Calculated properties

RbS3Ta in P6_3mc by r²SCAN+rVV10 -> energy of formation -1.31 eV/atom
BaPtSi in P2_13 by r²SCAN+rVV10 -> energy of formation -1.07 eV/atom
Cs4Cu3O12Se4 in P-1 by r²SCAN+rVV10 -> energy of formation -1.18 eV/atom
CuI in Cm by vdW-DF-cx -> energy of formation -0.05 eV/atom; vs experimental value: CuI (marshite, F-43m): formation enthalpy = -0.351 eV/atom (298 K)
perovskite F3KMg in Pm-3m by HSE06 -> energy of formation -3.42 eV/atom
La3Pd3GeP2 in P63/mmc by r²SCAN -> energy of formation -1.30 eV/atom
CaMn2O4 in C222_1 by r²SCAN+U+rVV10 -> energy of formation -2.45 eV/atom
Ag2PdBr6 in P-31m by r²SCAN+rVV10 -> energy of formation -0.35 eV/atom